Simulation summary

Q: What does DFT (LDA) give for CdSn2I6 [C2/m]?
A: The reciprocal of the direction-averaged inverse hole effective mass is 0.802 m0.

Task: estimate the DFT (r2SCAN) result for Ti4CoIr3As4 [P-43m].
Answer: reciprocal of the direction-averaged inverse hole effective mass 0.480 m0, isotropic shear modulus μ (Hill approximation) 76.12 GPa, polycrystalline Young's modulus (Hill) 200.4 GPa, formation energy referenced to the F-43m phases of TiIrAs and TiCoAs 17.21 meV atom⁻¹, Hill-averaged Poisson ratio 0.317 and v_L (polycrystal) 5.477 km/s